DFT-PBE gives Sn3GeSi2N8 [Pm, monoclinic] (remark: doubtful: it includes the strain energy of another functional's geometry) an E_f of -0.10 eV per atom.